Calculations on TiNbMoRh in P4mm with r2SCAN meta-GGA yield a plasma frequency of 3.16 eV, a rms Fermi velocity of 3.92 ×10⁵ m/s, a resistivity times mean free path of 21.0 ×10⁻¹⁶ Ω m², a lowest plasma frequency of 2.36 eV, a highest plasma frequency of 3.49 eV and a resistivity times mean free path along best axis of 17.4 ×10⁻¹⁶ Ω m².
Calculations on Tm₄B₃C₄ in P-1 with r2SCAN meta-GGA yield a plasma frequency of 3.36 eV, a rms Fermi velocity of 5.99 ×10⁵ m/s, a resistivity times mean free path of 27.5 ×10⁻¹⁶ Ω m², a lowest plasma frequency of 1.91 eV, a highest plasma frequency of 4.07 eV and a resistivity times mean free path along best axis of 19.8 ×10⁻¹⁶ Ω m².
Calculations on PdPt₁₄Sb in Cmmm with r2SCAN meta-GGA yield a plasma frequency of 6.48 eV, a rms Fermi velocity of 4.91 ×10⁵ m/s, a resistivity times mean free path of 6.30 ×10⁻¹⁶ Ω m², a lowest plasma frequency of 5.79 eV, a highest plasma frequency of 6.83 eV and a resistivity times mean free path along best axis of 5.77 ×10⁻¹⁶ Ω m².
With r2SCAN meta-GGA, we obtain for CuZnGaF6 in P-31c a plasma frequency of 0.39 eV, a rms Fermi velocity of 1.47 ×10⁵ m/s, a resistivity times mean free path of 753 ×10⁻¹⁶ Ω m², a lowest plasma frequency of 0.37 eV, a highest plasma frequency of 0.39 eV and a resistivity times mean free path along best axis of 751 ×10⁻¹⁶ Ω m².
With r2SCAN+rVV10, we obtain for Ta₂PtTe₆ in C2/m a plasma frequency of 1.93 eV, a rms Fermi velocity of 4.20 ×10⁵ m/s, a resistivity times mean free path of 58.8 ×10⁻¹⁶ Ω m², a lowest plasma frequency of 0.55 eV, a highest plasma frequency of 2.97 eV and a resistivity times mean free path along best axis of 26.7 ×10⁻¹⁶ Ω m².
Calculations on Ca₄AuBi₂ in R-3m with r2SCAN+rVV10 yield a plasma frequency of 2.56 eV, a rms Fermi velocity of 4.02 ×10⁵ m/s, a resistivity times mean free path of 30.9 ×10⁻¹⁶ Ω m², a lowest plasma frequency of 2.51 eV, a highest plasma frequency of 2.65 eV and a resistivity times mean free path along best axis of 29.5 ×10⁻¹⁶ Ω m².
Calculations on TiTa₂Si₆ in C222 with r2SCAN meta-GGA yield a plasma frequency of 3.84 eV, a rms Fermi velocity of 6.26 ×10⁵ m/s, a resistivity times mean free path of 23.3 ×10⁻¹⁶ Ω m², a lowest plasma frequency of 3.55 eV, a highest plasma frequency of 4.25 eV and a resistivity times mean free path along best axis of 22.0 ×10⁻¹⁶ Ω m².
With r2SCAN meta-GGA, we obtain for Ca₃Cu₇Ge₄ in Imm2 a plasma frequency of 3.43 eV, a rms Fermi velocity of 5.13 ×10⁵ m/s, a resistivity times mean free path of 23.5 ×10⁻¹⁶ Ω m², a lowest plasma frequency of 2.25 eV, a highest plasma frequency of 4.75 eV and a resistivity times mean free path along best axis of 13.5 ×10⁻¹⁶ Ω m².
With r2SCAN meta-GGA, we obtain for AuZn in P213 a plasma frequency of 6.85 eV, a rms Fermi velocity of 10.5 ×10⁵ m/s and a resistivity times mean free path of 11.5 ×10⁻¹⁶ Ω m².
Calculations on NdPtGa in Pnma with r2SCAN meta-GGA yield a plasma frequency of 3.56 eV, a rms Fermi velocity of 4.32 ×10⁵ m/s, a resistivity times mean free path of 18.0 ×10⁻¹⁶ Ω m², a lowest plasma frequency of 2.92 eV, a highest plasma frequency of 3.99 eV and a resistivity times mean free path along best axis of 14.7 ×10⁻¹⁶ Ω m².
Calculations on Y₃Ti₃Rh₉Si₂ in P-62m with r2SCAN meta-GGA yield a plasma frequency of 2.78 eV, a rms Fermi velocity of 4.05 ×10⁵ m/s, a resistivity times mean free path of 27.2 ×10⁻¹⁶ Ω m², a lowest plasma frequency of 1.29 eV, a highest plasma frequency of 4.46 eV and a resistivity times mean free path along best axis of 11.1 ×10⁻¹⁶ Ω m².
With r2SCAN meta-GGA, we obtain for Mg₃Sb in I4/mmm a plasma frequency of 5.07 eV, a rms Fermi velocity of 8.43 ×10⁵ m/s, a resistivity times mean free path of 17.0 ×10⁻¹⁶ Ω m², a lowest plasma frequency of 5.04 eV, a highest plasma frequency of 5.08 eV and a resistivity times mean free path along best axis of 16.9 ×10⁻¹⁶ Ω m².